Computed values

## initially bare Si(100), with buckled dimers (p(2×2)), then modified (added Br: 5.1 per nm²), recoil ejection of SiBr from the surface, kick along the outward normal to the group SiBr as a whole, which has 3 Si-Si bonds to the surface and whose Si lies 2.10 Å below the highest atom, 1.18 nm² cell at 0 K
DFT (r2SCAN) results
mean silicon-silicon bond length to the surface before the kick: 2.37 Å
Si-Br bond length within the group before the kick: 2.23 Å
summed Bader atomic charges of the moiety before the momentum kick: 0.01 e